Within GGA-PBEsol, the L10 NiCu (110) surface (14.0 Å thick) (remark: doubtful) is found to have a density of states within about 0.2 eV of the Fermi level of 1.312 states/eV per atom.